| Formula | Symmetry | Case | Theory | Remark | Substitution energy [eV] |
|---|---|---|---|---|---|
| K₂PtS₂ | C2/m | Cu-for-Pt substitution, 1-in-7 replacement | PBE | doubtful: it includes the strain energy of another functional's geometry | 1.06 |
| kotulskite (PdTe) | P6₃/mmc | Ag-for-Pd substitution, 1-in-16 replacement | WC | doubtful: it includes the strain energy of another functional's geometry | 0.81 |